Crystal & Symmetry & Case & Method & Remark & Surface energy γ [J m-2] \\
\hline
(001)-oriented monoclinic NbO$_4$V surface & #12 & thickness t = 18.7 Å & GAM & doubtful: it includes the strain energy of another functional's geometry & 0.41 \\
(11$\bar{2}$0)-oriented wurtsalt N$_2$ZnZr surface & - & thickness t = 4.9 Å & PET-MAD-S 1.6 (machine-learned potential) & - & 1.72 \\
(10$\bar{1}$0)-oriented trigonal IrRu$_2$Sc$_3$ surface & #164 & thickness t = 7.8 Å & DFT (PBEsol) & - & 2.35 \\
(100)-oriented tetragonal GeNi$_3$Rh$_4$ surface & #139 & thickness t = 3.8 Å & PET-OMat-S (machine-learned potential) & - & 1.90 \\
(100)-oriented orthorhombic Mg$_2$S$_2$SeZn surface & #36 & thickness t = 11.9 Å & DFT (LDA) & doubtful: it includes the strain energy of another functional's geometry & 0.65 \\
(100)-oriented tetragonal AlAu$_2$CaGa surface & #129 & thickness t = 6.5 Å & optPBE-vdW & doubtful: it includes the strain energy of another functional's geometry & 0.93 \\
YVO3 & Pnma & (001) surface, 10.4 Å film & DFT (PBEsol) & - & 1.50 \\
(11$\bar{2}$0)-oriented trigonal CoCuH$_6$K$_2$ surface & #164 & thickness t = 11.1 Å & hybrid DFT (HSE06) & - & 0.36 \\
(001)-oriented tetragonal Cu$_2$Pd surface & #139 & thickness t = 8.9 Å & hybrid DFT (HSE06) & doubtful: it includes the strain energy of another functional's geometry & 1.46 \\
(001)-oriented orthorhombic BCuTi surface & #63 & thickness t = 4.5 Å & PET-OMAD-S (machine-learned potential) & - & 2.92 \\
(100)-oriented orthorhombic Mg$_3$O$_4$Zn surface & #44 & thickness t = 7.0 Å & SevenNet-l3i5 (machine-learned potential) & - & 1.09 \\
NbPtCu & P-6m2 & (11-20) surface, 8.6 Å film & BEEF-vdW & doubtful: it includes the strain energy of another functional's geometry & 2.16 \\
NpB12 & Fm-3m & (001) surface, 3.7 Å film & CHGNet 0.3.0 (machine-learned potential) & - & 2.47 \\
PdNiIn2 & Fm-3m & (110) surface, 6.8 Å film & DFT (LDA) & doubtful: it includes the strain energy of another functional's geometry & 1.28 \\
Ta4Nb2C5 & C2/m & (110) surface, 4.5 Å film & DFT (PBEsol) & - & 3.22 \\
(110)-oriented tetragonal CuHfSc$_2$ surface & #123 & thickness t = 8.9 Å & HSEsol+SOC & doubtful: it includes the strain energy of another functional's geometry & 1.42 \\